crystal; case; functional; remark; ΔE_B(Ta 4f7/2) relative to the substrate line [eV]
distorted form of the adsorbate-free c-TaN(100) surface; "surface Ta atom (bonded to 5 N, and to N and Si of the adsorbate; 0.4 Å below the adsorbate-free surface's top heavy atom) beside reacted SiH3(NiPr2) (split into C6H16NSi (on N and Ta) and H (on Ta)), at a coverage of 0.65/nm²"; PBEsol ΔSCF on r2SCAN+rVV10 geometries; "its lab check passed, but had no case like this; the thin slab distorts; the surface is metastable, as it has a lower form; the slab is probably too thin, so it may be 0.4 eV off; other products may be lower"; -0.09